Calculated properties

amorphous Ga-Zn oxide (Ga:Zn = 2:1), O atom (neighbours Ga at 1.90 Å (which has 4 O), Ga at 1.91 Å (5 O), Ga at 1.94 Å (3 O); 3.02 Å from the defect) at an O vacancy holding one H (charge 0; as H on metal; the missing O was bonded to 2 Ga and 2 Zn; nearest metals Zn at 1.9 Å, Ga at 2.0 Å, Zn at 2.4 Å, Ga at 2.4 Å and Zn at 3.4 Å)
functional: HSE06 on r2SCAN geometries
remark: not checked against measurements; a learned potential made the glass; it may ionize in a larger cell; this form is never the stable one in HSE06
isotropic ¹⁷O hyperfine coupling: -108 MHz
principal ¹⁷O hyperfine value (smallest in size): -99.0 MHz
principal ¹⁷O hyperfine value (middle in size): -100 MHz
principal ¹⁷O hyperfine value (largest in size): -125 MHz

Si(111), with one H on each top Si atom, after adsorbing 1.7 HCl per nm², reaction HCl(g) → HCl(surface, split or whole), 1.15 nm² cell
functional: rev-vdW-DF2//r2SCAN+rVV10
remark: r2SCAN+rVV10 missed its lab check on metals; a rebuilt layer, which a real surface needn't reach
mean reaction energy (from zero up to this coverage): -0.44 eV
mean reaction energy (from 0.9 per nm² up to this coverage): -0.57 eV

tetragonal TiPbO3 (space group P4mm), Ar interstitial
functional: DD-RSH-CAM
remark: the carriers may be the host's own; a lower state may be missing; the guest may have taken a host atom's site; this method missed its lab check
transition level above valence band (+4/+3): 0.44 eV
transition level below conduction band (+4/+3): 3.42 eV
transition level above valence band (+3/+2): 0.70 eV
transition level below conduction band (+3/+2): 3.16 eV

HfO2/SiO2/Si(110), O atom (bonded to 3 Hf at 1.97 to 2.66 Å; 2.8 Å from the defect's centre; 2.5 Å into the amorphous HfO2 from the SiO2/HfO2 interface nearest the channel's upper face) at an O vacancy (charge 0; 2.9 Å into the amorphous HfO2 from the SiO2/HfO2 interface nearest the channel's upper face) in a stack
functional: HSE06 ΔSCF
remark: atoms' shifts narrowly missed their lab check; one small model of the interface; not converged with the cell's size
core-level O 1s binding-energy shift (relative to the same atom without the defect): -0.05 eV

thermal ALD of TiSi2 on Si/Ti-terminated C54-TiSi2(131) (axes a < b < c) from TiBr4, then SiH3CH3, doses: 10 Pa for 2 s then 100 Pa for 10 s, with 5 s purges
functional: a mean-field microkinetic model on rev-vdW-DF2 (worse than guessing on published processes)
remark: this model missed its lab check; saturation is unsure, as dense layers rebuild the surface; no growth of TiSi2, with solid C favoured; that may be false, as this functional puts deposition too far uphill
net Si growth per cycle (400 °C): 0.00 atoms/nm²
net Ti growth per cycle (400 °C): 0.00 atoms/nm²

the reaction Ru(dmbd)(CO)3* → Ru(dmbd)(CO)2* + CO* on Al-terminated RuAl(100) precovered with 14.9 Al per nm², 1.61 nm² cell, dmbd: 2,3-dimethylbutadiene
functional: optB88-vdW//rev-vdW-DF2
remark: the same calculation in rev-vdW-DF2 missed its lab check on clean surfaces' barriers; the saddle has no imaginary mode on a rigid slab; the surface itself rearranges; the layer is metastable; the saddle is mainly another motion than the bond's breaking
energy of the transition state relative to the gas-phase reactant: -1.59 eV
energy of the transition state less that on the clean surface, both relative to the gas: -0.89 eV

gas-phase electron-impact dissociative ionization Mo(SiH3)F5 + e⁻ → F⁺ + Mo(SiH3)F4 + 2e⁻
functional: CCSD(T)//ωB97X-D3(BJ)
remark: not checked against measurements; some of this molecule's thresholds have a large triples correction
thermochemical threshold energy at 0 K: 20.83 eV

amorphous HfO2 surface at a coverage of 6.7 OH per nm², C atom (in C6H16HfN2; bonded to 3 H and C; one of 2 alike) of the adsorbed product of the step O-H* + O-Hf(NEtMe)3* → (O)2Hf(NEtMe)2* + HNEtMe (earlier: Hf(NEtMe)4 binds at O-H and loses NEtMe as HNEtMe), at a coverage of 0.84/nm²
functional: HSE06 ΔSCF on r2SCAN+rVV10 geometries
remark: its lab check passed, but had no case like this; one small patch, and a learned potential made the glass; the product may have lower forms
core-level C 1s binding energy (from the vacuum level of the adsorbate-free surface, calibrated to one measured line): 289.28 eV

reaction Rh(acac)(CO)2* → Rh(CH3C(O)CHC(CH2)O)(CO)2* + H* on Rh(211) precovered with 7.3 CO per nm², 1.78 nm² cell, acac: acetylacetonate
functional: r2SCAN+rVV10//rev-vdW-DF2
remark: the same calculation in rev-vdW-DF2 missed its lab check on clean surfaces' barriers; the barrier may be too high, as the path starts above the reactants' lowest state; the slab's lower magnetic state isn't used
activation barrier from the adsorbed reactant: 0.46 eV
energy of the transition state relative to the gas-phase reactant: -2.64 eV

bare GaN(10-10), surface N atom (bonded to H and 3 Ga; level with the adsorbate-free surface's top heavy atom) beside the adsorbed product of the step N2H4 → NHNH2* + H* (N2H4 dissociates at a bond to H), coverage 1.01 per nm²
functional: HSE06 ΔSCF on r2SCAN+rVV10 geometries
remark: its lab check passed, but had no case like this; the product may have lower forms
core-level N 1s binding energy (from the vacuum level of the adsorbate-free surface, calibrated to one measured line): 402.69 eV
core-level N 1s binding-energy shift (relative to the substrate's own line): 0.90 eV

clean (10-10) surface of β-Si3N4, Hf atom (bonded to 4 Cl, and to 2 N of the surface) of intact adsorbed HfCl4, at a coverage of 0.76/nm²
functional: r2SCAN on r2SCAN+rVV10 geometries
remark: partly dissociated, with a bond stretched by over 18%; at best metastable, as a reacted form is lower
Bader charge of Hf (ground state): 2.38 e

the aqueous oxidation of the Ga-As bond of Ga(OH)2(H2O)-AsH2 (a cluster model of GaAs) by H2O2, 1 further explicit water, etchant at 1 mol/L, a second alternative to the lowest path found, multistep oxidation
functional: ωB97M-V/C-PCM//B3LYP-D4
remark: this method missed its lab check; probably too high, as this functional overestimates saddles with a long O-O bond; the metal has fewer neighbors than in many solids, so may react far more easily than its film; the metal may hold too few waters; ωB97M-V's barriers on metals are below measured ones
Gibbs energy barrier at 25 °C (largest rise from the reactants or any minimum reached first): 122.6 kJ/mol

hydroxylated α-Al2O3(0001) surface with 15.3 bridging OH groups per nm², band of the O-H stretch of OH bonded to two Al (the higher in wavenumber of 2 such; 2 modes per cell) at the reacting site before the step O-H* + RuCp2 → O-Ru(C5H5)* + CpH, simulation cell of 1.4 nm²
functional: r2SCAN+rVV10
remark: not checked against measurements
infrared intensity (per cell, field normal to the surface): 25 km/mol

reactant complex of the gas-phase insertion Mo((CH3)3CN)2Cl2 + SiCl2 → Mo((CH3)3CN)2(SiCl3)Cl, multiplicity = 1
functional: ωB97M-V//ωB97X-D3(BJ)
remark: not checked against measurements
enthalpy at 298 K relative to the separated reactants: -44.1 kJ/mol

Sc/W co-substituted Pca2₁ Hf0.5Zr0.5O2 (Sc on 6.25% of cation sites, W on 3.12% of cation sites), 0 GPa, one Zr15Hf14Sc2WO64 quasirandom supercell, spatially uniform +P to −P switching, tetragonal pathway
functional: r²SCAN
remark: not checked against measurements
switching barrier: 54.8 meV per formula unit
energy of the reversed state relative to the start, with the dopants left in place: -0.7 meV per formula unit
spontaneous polarization (half the charge switched along c): 51.3 μC/cm²

Pd at the (11-22)[1-100] symmetric tilt grain boundary in hcp Ru, substituting for Ru 2.3 Å from the boundary plane, one solute atom per 0.95 nm²
functional: r²SCAN
remark: this method missed its lab check
segregation energy from a substitutional site in bulk Ru (negative if bound): -0.05 eV

amorphous 3:1:1 indium-gallium-zinc oxide, Zn atom (bonded to 4 O; 3.91 Å from the defect) at interstitial H (charge -1; as H on metal; nearest metals Zn at 1.6 Å, In at 2.3 Å, In at 2.6 Å, Zn at 3.7 Å and Ga at 3.7 Å)
functional: r²SCAN
remark: such values missed their lab check; a learned potential made the glass; usually not the lowest form at this charge; includes a lasting rearrangement of the glass
quadrupole coupling C_Q of ⁶⁷Zn: 30.4 MHz
field-gradient asymmetry η: 0.88

Ti5Si3 (space group P63/mcm), Ir substituting for Ti, lowest-energy inequivalent site, rich limits bounded by the elemental phases or spontaneous vacancy formation, competing compounds not considered
functional: optB86b-vdW on r2SCAN geometries
remark: not checked against measurements
solution energy (Ti-rich, Ir from bulk Ir): 0.05 eV
solution energy (Si-rich, Ir from bulk Ir): -1.20 eV

uncovered GaAs (110) crystal face, etch step COF2(g) → COF (on 1 As) + F (on 1 Ga) (COF2 breaking its C-F bond), in-plane cell area of 1.35 nm²
functional: HSE06-D3(BJ)//r2SCAN+rVV10
remark: its k-points omit Γ, so the gap may be too wide
calculated gap of the thin slab with its surface states (before the step): 2.03 eV
highest occupied level of the slab (before the step, relative to vacuum): -5.70 eV
lowest unoccupied level of the slab (before the step, relative to vacuum): -3.67 eV
calculated gap of the thin slab with its surface states (with the products adsorbed): 2.02 eV

fluorinated bixbyite In2O3(111), F areal density 3.4 × 10¹⁴ cm⁻², ligand transfer F* + Zn(CH3)2 → CH3* + ZnF(CH3), which hands CH3 to a top In atom (originally bonded to 3 O and 3 F), cell area 1.78 nm²
functional: r2SCAN+rVV10
remark: this method missed its lab check on barriers; a higher saddle may lie on the way; the barrier may be largely the molecule's release from another site
transition-state energy (relative to the separated reactants): 0.18 eV
reverse barrier (from the adsorbed products): 0.86 eV

reaction TaH3(cyclo[CCHCHCHCH])(Cp)* → TaH3(Cp)* + cyclo[CCHCHCHCH]* on N-terminated ε-TaN(10-11)
functional: harmonic transition-state theory on optB88-vdW//rev-vdW-DF2
remark: the same calculation in rev-vdW-DF2 missed its lab check on barriers; an adsorbate's ring lies on the surface, and has nearly left its metal; the saddle has no imaginary mode on a rigid slab; the barrier may be too low, as DFT didn't follow the whole path
log10 of the forward rate constant in s⁻¹ (200 °C): 1.3
log10 of the forward rate constant in s⁻¹ (300 °C): 3.6
log10 of the forward rate constant in s⁻¹ (400 °C): 5.1

Os (space group P63/mmc), tensile axis ∥ [2-1-10], all other σij = 0
functional: RPBE
true tensile stress (at 13.8% tensile strain): 35.5 GPa
true tensile stress (at 15% tensile strain): 33.6 GPa

BAs (space group F-43m), interstitial Be at the As core of the 30° Shockley partial, Burgers vector 1/6⟨112⟩, line along ⟨110⟩, glide plane (111), core structure: glide set, with its core atoms paired along the line, one defect per 13.5 Å of line
functional: r²SCAN
remark: this method missed its lab check in Si
binding energy to the dislocation (positive if they attract, charge 0): 2.98 eV

aqueous-phase scission of the titanium–oxygen bond in Ti(OH)2F-OTi(OH)3 (a molecular model for TiO2) by H2O2 (whose oxygen–oxygen bond stays intact), with 3 extra explicit water molecules and 1 M etchant, route where the new group first attaches to the metal
functional: r2SCAN-D4/SMD//B3LYP-D4
remark: this method missed its lab check; includes the metal's uptake of water; the metal may hold too few waters; forms with a further bridge, which can be much lower, were left out
Gibbs energy of the reactant complex relative to the separated reactants (25 °C): -19.7 kJ/mol
Gibbs energy of the first transition state relative to the separated reactants (Ti-O forms and H transfer, 25 °C): -13.2 kJ/mol
Gibbs energy of the first intermediate relative to the separated reactants (with the bond whole and a new group other than water on the metal, 25 °C): -47.6 kJ/mol
Gibbs energy of the second transition state relative to the separated reactants (H transfer, 25 °C): -50.8 kJ/mol
Gibbs energy of the second intermediate relative to the separated reactants (with the bond whole and a new group other than water on the metal, 25 °C): -69.8 kJ/mol
Gibbs energy of the third transition state relative to the separated reactants (H transfer, 25 °C): -31.8 kJ/mol

wurtzite-phase Al0.67Sc0.33N(0001) layer between two platinum (111) contacts held at the same potential, 8 cation planes thick, ordered alloy with zigzag chains of the rarer cation, fcc Pt strained to fit the film, single domain, with 1/3 O added for each outermost cation at its top interface, at the bottom electrode
functional: r2SCAN+rVV10
remark: this method missed its lab check; an interface reacted; includes any change in the interface's bonding
change in the electron barrier on polarization switching (pointing away from the electrode minus toward it): -0.57 eV
effective screening length: -0.024 Å

ZrHfO4 (space group Pc), pair made of Y substituting for Hf and a missing O atom, polar orthorhombic phase, Hf and Zr in alternate (001) planes, charge 0, spin 1/2, on the O site with 2 Hf and 1 Zr at a mean 2.11 Å, about C1 symmetry, nucleus: Zr with 6 O at 2.03 to 2.22 Å, with the most spin
functional: r2SCAN on HSE06 geometries
remark: the isotropic part is numerically unsure by about 3 MHz; the isotropic part lacks core polarization; in a test radical the isotropic part was over 25% off the all-electron value
isotropic ⁹¹Zr hyperfine coupling a: -80.7 MHz

Si nitride Si-N scission by H3PO4 (SiF3-NHSiH3 cluster, aqueous phase), 6 added explicit waters, c(etchant) = 1 mol/L, along the associative path
functional: ωB97M-V/SMD//B3LYP-D4
remark: this method missed its lab check
Gibbs energy of the reactant complex relative to the separated reactants (25 °C): 32.2 kJ/mol
Gibbs energy of the first transition state relative to the separated reactants (Si-O forms, 25 °C): 34.9 kJ/mol
Gibbs energy of the first intermediate relative to the separated reactants (adduct, 25 °C): 13.4 kJ/mol
Gibbs energy of the second transition state relative to the separated reactants (H transfer, 25 °C): 24.4 kJ/mol
Gibbs energy of the second intermediate relative to the separated reactants (adduct, 25 °C): 0.9 kJ/mol
Gibbs energy of the third transition state relative to the separated reactants (Si-O forms, 25 °C): 12.9 kJ/mol

OH-terminated amorphous SiO2 (4.1 OH nm⁻²), gain peak (mostly the N-C stretch of CH3 bonded to N; the higher in wavenumber of 2 such) in the infrared difference spectrum (after less before, reacting groups only, field normal to the surface, 20 cm-1 line width) of the step O-H* + Hf(NEtMe)4 → O-Hf(NEtMe)3* + HNEtMe, simulation cell of 1.5 nm²
functional: r2SCAN+rVV10
remark: such values missed their lab check in r2SCAN+rVV10; one small patch, and a learned potential made the glass; the product may have lower forms
harmonic wavenumber: 1177 cm-1

Ge (space group Fd-3m), interstitial Co at the 30° Shockley partial, Burgers vector 1/6⟨112⟩, line along ⟨110⟩, glide plane (111), core structure: glide set, with its core atoms paired along the line, one defect per 16.1 Å of line
functional: HSE06 on r2SCAN geometries
remark: the same calculation in r2SCAN missed its lab check in Si; an electronic state is unsure
binding energy to the dislocation (positive if they attract, charge +1): 0.23 eV
binding energy to the dislocation (positive if they attract, charge 0): 0.58 eV

amorphous In-Ga-O with In:Ga = 1:5, Ga atom (bonded to 4 O; 3.26 Å from the defect) at an O vacancy (charge 0; the missing O was bonded to 3 Ga; nearest metals Ga at 1.4 Å, Ga at 1.7 Å, Ga at 2.8 Å, Ga at 3.1 Å and Ga at 3.3 Å)
functional: HSE06 on r2SCAN geometries
remark: such values missed their lab check; a learned potential made the glass; includes a lasting rearrangement of the glass; the sign means little, as η is near 1
quadrupole coupling C_Q of ⁷¹Ga: 19.4 MHz

amorphous In-Ga oxide (In:Ga = 1:2), O atom (bonded to 2 In and 2 Ga; 2.89 Å from the defect) at interstitial H (charge +1; as a hydroxyl; nearest metals Ga at 2.3 Å, In at 2.4 Å, In at 2.6 Å, Ga at 2.7 Å and In at 2.9 Å)
functional: r²SCAN
remark: not checked against measurements; a learned potential made the glass; without the cell's charged background, about 0.2 eV higher per unit of positive charge; with the core hole its sign may differ
initial-state O 1s binding-energy shift (relative to its element's mean in the defect-free film): 0.34 eV
initial-state O 1s binding-energy shift (relative to the same atom without the defect): -0.03 eV

the reaction CoCp2(g) + 10 HCOOH(g) → Co(s) + 20 CO(g) + 15 H2(g)
functional: RPBE//rev-vdW-DF2
remark: this method missed its lab check, putting depositions too far uphill
electronic reaction energy: 19.45 eV
reaction free energy with each gas at 1 bar (200 °C): -0.39 eV
reaction free energy with each gas at 1 bar (300 °C): -3.71 eV
reaction free energy with each gas at 1 bar (400 °C): -7.05 eV